Simulation summary

epsilon-Cu3Sn [Pmmn, No. 59], r2SCAN structure, axes a < c < b by HSE06 hybrid DFT -> mean Fermi velocity 13.0 ×10⁵ m/s
adsorbate-free Ru(0001), Cl atom (in ClMoO; bonded to Mo) of reacted MoOCl4 (split into ClMoO (on Ru) and 3 × Cl (on Ru)), coverage 0.99 per nm² by r²SCAN on r²SCAN+rVV10 geometries (remark: other products may be lower) -> Bader charge of Cl (ground state) -0.56 e, Bader charge of Cl (with the core hole, counting its charge) 0.02 e, adsorbate's gain of Bader electrons with the core hole (which overstates the charge transfer) 0.81
gas-phase dissociative attachment (e + InCl(NH2)2 → NH2⁻ + InCl(NH2)) by PBE0-D3(BJ)//ωB97X-D3(BJ) (remark: not checked against measurements) -> thermochemical threshold energy at 0 K 2.31 eV
L12 scandium trialuminide [Pm-3m, No. 221], V_Al by r2SCAN meta-GGA (remark: not checked against measurements) -> lowest principal value of the elastic dipole (positive if it expands the crystal) -1.1 eV, middle principal value of the elastic dipole (positive if it expands the crystal) -1.1 eV, highest principal value of the elastic dipole (positive if it expands the crystal) 0.8 eV
amorphous Ga2O3, O atom (bonded to 4 Ga; 3.89 Å from the defect) at an O vacancy (charge 0; the missing O was bonded to 3 Ga; nearest metals Ga at 1.5 Å, Ga at 1.7 Å, Ga at 2.2 Å, Ga at 3.3 Å and Ga at 3.5 Å) by r2SCAN meta-GGA (remark: not checked against measurements; a learned potential made the glass; with the core hole its sign may differ) -> initial-state O 1s binding-energy shift (relative to its element's mean in the defect-free film) 0.69 eV, initial-state O 1s binding-energy shift (relative to the same atom without the defect) 0.03 eV
loss of CO from MnBr(CO)5 to give MnBr(CO)4 in the gas phase by r²SCAN-D4//ωB97X-D3(BJ) (remark: not checked against measurements) -> bond dissociation energy at 0 K 1.36 eV
gallium nitride [F-43m, No. 216], (111) extrinsic stacking fault by LDA on r²SCAN geometries -> step in an electron's potential energy across the fault (going towards the cation face) 0.160 eV
gas-phase dissociative ionization e⁻ + Se(NHMe)2 → Se(NHMe) + NHMe⁺ (rearranged) + 2 e⁻ by ωB97M-V//ωB97X-D3(BJ) (remark: not checked against measurements) -> thermochemical threshold energy at 0 K 8.02 eV
Al_Nb defect 3.3 Å beneath the Si-terminated (10-12) surface of NbSi2 by rev-vdW-DF2 -> height of Al above the clean surface's top atoms -3.34 Å, displacement of Al from the lattice site 0.08 Å, distance from Al to the nearest Si 2.58 Å, distance from Al to the nearest Nb 3.13 Å, Bader charge of Al 1.53 e, largest displacement of a host atom 0.13 Å
ferroelectric Pca21-phase Hf0.25Zr0.75O2 with uncompensated V_O (4.69% of O sites), stress-free, one quasi-random Zr24Hf8O61 cell, uniform polarization reversal with the polar and spacer layers swapping roles by DFT-LDA (remark: not checked against measurements; an electronic state is unsure) -> energy of the reversed state relative to the start, with the dopants left in place 18.9 meV per formula unit
bare Ag(111) substrate, ordered monolayer of the thiol C6H5F9S (R-SH → RS* + ½ H2, R = 1H,1H,2H,2H-perfluorohexyl), 2.32 molecules per nm², 1 per cell by rev-vdW-DF2 (remark: not checked against measurements; without the metal adatoms that real thiolates bind) -> reaction energy per molecule (from the uncoated surface and the gas, negative if favourable) -1.14 eV, reaction energy per area (from the uncoated surface and the gas, negative if favourable) -2.6 eV/nm²
polar orthorhombic (Pca21) Hf0.5Zr0.5O2 with Sc on 3.12% of the cation sites and Ta on 3.12% of the cation sites, stress-free, one quasi-random Hf15Zr15ScTaO64 cell, lowest unconstrained path found for polarization reversal in 32 formula units by r2SCAN meta-GGA (remark: not checked against measurements) -> switching barrier 61.3 meV per formula unit
a-InZnO (In:Zn = 1:5), Zn atom (bonded to 4 O; 3.71 Å from the defect) at an O vacancy (charge 0; the missing O was bonded to 4 Zn; nearest metals Zn at 1.4 Å, Zn at 1.7 Å, Zn at 2.1 Å, Zn at 2.5 Å and Zn at 3.6 Å) by LAK on r²SCAN geometries (remark: such values missed their lab check; a learned potential made the glass) -> quadrupole coupling C_Q of ⁶⁷Zn 18.4 MHz
monoclinic zirconia [P21/c, No. 14], Hg_Zr, net spin 1 μB at charge -1 and 0 μB at charge -2 by r2SCAN meta-GGA (remark: one charge is never the lowest (negative U); the host also self-traps holes; such energies were too low in their lab check) -> vertical emission energy if radiative (hole capture at charge -2) 0.23 eV, vertical photoionization energy (hole release from charge -1) 1.69 eV
CaSn3 [Pm-3m, No. 221], r2SCAN structure by r²SCAN+SOC (remark: the lattice has imaginary phonons at 295 K in one or more functionals) -> ballistic conductance per area (across the (001) plane) 0.347 ×10¹⁵ S/m², ballistic conductance per area (across the (110) plane) 0.355 ×10¹⁵ S/m², ballistic conductance per area (across the (111) plane) 0.354 ×10¹⁵ S/m²
the gas-phase reaction WCl(OH)5 → W(OH)5 + Cl by PBE0-D3(BJ) -> W-Cl distance to the leaving ligand in the reactant 2.430 Å, total Wiberg-Mayer bond order to the leaving ligand 0.62, relaxed force constant of the bond that breaks 129 N/m, Bader charge on the leaving ligand in the reactant -0.64 e, electronic dissociation energy to unrelaxed fragments 410 kJ/mol
RhH(PF3)2* → Rh(PF3)2* + H* on Al/Rh-terminated RhAl(110) by rev-vdW-DF2 -> Rh-H distance in the transition state (breaking bond) 2.05 Å, magnitude of the transition state's imaginary frequency (rigid slab) 233 cm-1, net Bader charge on the adsorbate in the transition state -1.05 e, zero-point correction to the forward barrier -0.06 eV
In-substituted wurtzite GaN (16.7% cation-site substitution), (0001) film at +1% biaxial strain, one quasi-random Ga40In8N48 cell by DFT-LDA (remark: not checked against measurements) -> electromechanical coupling kt² 2.8 %
clean copper (111) surface, reaction Ta(NMe2)5 → Ta(NMe2)4* + NMe2* (Ta(NMe2)5 = pentakis(dimethylamido)tantalum), 0.88 nm² cell by optB88-vdW//r²SCAN+rVV10 (remark: r2SCAN+rVV10 missed its lab check on barriers; crowded by its periodic images) -> activation barrier (from the adsorbed state) 1.41 eV, transition-state energy (relative to the separated reactants) 0.07 eV
amorphous SiO2 with 4.1 OH/nm², inhibitor layer of 3-hexyne (bound by hexyne + H* → C6H11*), 1.45 nm² cell by rev-vdW-DF2//r²SCAN+rVV10 (remark: r2SCAN+rVV10 missed its lab check on layers' densities and losses; one patch of a glass that a learned potential made; the slab has a lower form; this layer may not form) -> reaction energy per added molecule (from 0 to 0.7 per nm²) -1.61 eV, reaction energy per added molecule (from 0.7 to 1.4 per nm²) -1.45 eV, reaction energy per added molecule (from 1.4 to 2.1 per nm²) -1.42 eV, reaction energy per added molecule (from 2.1 to 2.8 per nm²) -1.32 eV, reaction energy per added molecule (from 2.8 to 3.4 per nm²) -1.07 eV, reaction energy per added molecule (from 3.4 to 4.1 per nm²) -0.22 eV
loss of OCH2CF3 from TaCl4(OCH2CF3) to give TaCl4 in the gas phase by PBE0-D3(BJ)//ωB97X-D3(BJ) (remark: not checked against measurements) -> bond dissociation energy at 0 K 3.89 eV
CH2CCH2* → CH2C* + CH2* on Si-terminated tetragonal WSi2(112) by harmonic transition-state theory on optB88-vdW//rev-vdW-DF2 (remark: the same calculation in rev-vdW-DF2 missed its lab check on barriers; the surface itself rearranges) -> log10 of the forward rate constant in s⁻¹ (200 °C) 5.3, log10 of the forward rate constant in s⁻¹ (300 °C) 6.6, log10 of the forward rate constant in s⁻¹ (400 °C) 7.5, log10 of the backward rate constant in s⁻¹ (300 °C, per site at unit coverages) 6.0, log10 of the reaction probability per collision from the gas (300 °C) 0.0
magnesium oxide [Fm-3m, No. 225], H_i, charge -1, Td symmetry, atom: the defect's H, with 4 Mg and 4 O as neighbours by r2SCAN meta-GGA -> single-atom (Einstein) wavenumber (stiffest axis, with all other atoms held) 1711 cm-1, single-atom (Einstein) wavenumber (middle axis, with all other atoms held) 1710 cm-1, single-atom (Einstein) wavenumber (softest axis, with all other atoms held) 1709 cm-1
amorphous TiO2 with 4.1 OH/nm², reaction MoF6 → MoF5* + F*, 1.46 nm² cell by HSE06-D3(BJ)//r²SCAN+rVV10 (remark: not checked against measurements; one patch of a glass that a learned potential made) -> reaction energy (from the separated reactants to the adsorbed products, with the surface annealed) -1.44 eV
chlorine-on-oxygen substitutional defect in amorphous indium-gallium-zinc oxide (In:Ga:Zn molar ratio of 2:3:1), charge -1, as a chloride ion, with two electrons trapped near it, with Cl bonded to Ga at 2.52 Å, In at 2.65 Å, In at 2.83 Å by r2SCAN meta-GGA (remark: a learned potential made the glass; in a larger cell the conduction band may take its electrons) -> highest harmonic wavenumber of the defect's atoms, with the host held 232 cm-1, Bader charge of that Cl -0.69 e
a-InGaO (In:Ga = 1:5), O atom (bonded to 3 Ga; 3.43 Å from the defect) at interstitial H (charge -1; as H on metal; nearest metals Ga at 1.6 Å, Ga at 2.6 Å, Ga at 3.1 Å, Ga at 3.2 Å and Ga at 3.3 Å) by r2SCAN meta-GGA (remark: not checked against measurements; a learned potential made the glass; usually not the lowest form at this charge; without the cell's charged background, about 0.2 eV higher per unit of positive charge; with the core hole its sign may differ) -> initial-state O 1s binding-energy shift (relative to its element's mean in the defect-free film) -0.84 eV, initial-state O 1s binding-energy shift (relative to the same atom without the defect) -0.49 eV
reaction Mo((CH3)3CN)2Cl2(g) + 1/5 H2O(g) → Mo(s) + 2 CH3C(CH3)NH(g) + 3/5 CH3CCH(g) + 1/5 CO(g) + 2 HCl(g) by rev-vdW-DF2 (remark: this method missed its lab check, putting depositions too far uphill) -> electronic reaction energy 4.37 eV, reaction free energy with each gas at 1 bar (200 °C) 1.28 eV, reaction free energy with each gas at 1 bar (300 °C) 0.71 eV, reaction free energy with each gas at 1 bar (400 °C) 0.14 eV
non-crystalline Si3N4 with 4.3 surface NH2 and 4.3 surface NH per square nanometer, reaction N-H* + HfCp(NMe2)3 → N-Hf(C5H5)(NMe2)2* + HNMe2 (HfCp(NMe2)3 = (cyclopentadienyl)tris(dimethylamido)hafnium) at a full inhibitor layer of hexafluoroacetylacetone (enol) (bound by Hhfac + NH2* → C5HO2F6* + NH3; 1.7 per nm²), 1.16 nm² cell, gas at 10 Pa by transition-state theory on optB88-vdW//r²SCAN+rVV10 (remark: not checked against measurements; a spectator ligand has slipped on or left its metal; an unconfirmed saddle; its edge-sharing tetrahedra may be unusually reactive; one patch of a glass that a learned potential made; the separated products may be too high; the slab has a lower form; with estimated vibrations) -> log10 of the net rate per site in s⁻¹, ignoring competing reactions (150 °C) -19.8, log10 of the net rate per site in s⁻¹, ignoring competing reactions (250 °C) -16.9, log10 of the net rate per site in s⁻¹, ignoring competing reactions (350 °C) -14.8
R3m-phase InGaZnO4 doped on the Zn site at La/(La + Zn) = 25 at.% (3.1×10²¹ La atoms/cm³), crystal with Ga and Zn in separate layers, periodic array of neutral dopants, at the undoped r2SCAN lattice, no spin-orbit coupling by r2SCAN meta-GGA (remark: not checked against measurements) -> Fermi level above the conduction band edge (undoped host with as many electrons in rigid bands) 1.979 eV, density of states at the Fermi level (undoped host with as many electrons in rigid bands) 3.4e+21 per eV per cm³
gaseous AlCl3(AsH3), name: (arsine)trichloroaluminium by CCSD(T)//ωB97X-D3(BJ) (remark: not checked against measurements) -> vertical ionization energy 11.14 eV, adiabatic electron affinity 0.87 eV, anion vertical detachment energy 2.30 eV
PZT 50/50 [R3m, No. 160], Al_Pb, on the 3a site with 9 O neighbours at a mean 2.77 Å by HSE06 hybrid DFT (remark: a further charge may be stable; not checked against measurements) -> highest stable charge 1 e, lowest stable charge 0.00 e
low-density a-InGaZnO4 model with ρ = 4.75 g·cm⁻³, O atom (neighbours Ga at 1.84 Å (which has 4 O), In at 2.08 Å (5 O), In at 2.13 Å (5 O)), defect-free, quenched sample 4, 1 eV broadening, energy scale calibrated to ZnO's measured peak by r²SCAN with a full core hole (remark: not checked against measurements; a learned potential made the glass) -> peak cross-section of the O K-edge absorption (1st of 3 peaks) 0.90 Mb, peak cross-section of the O K-edge absorption (2nd of 3 peaks) 0.83 Mb, peak cross-section of the O K-edge absorption (3rd of 3 peaks) 0.39 Mb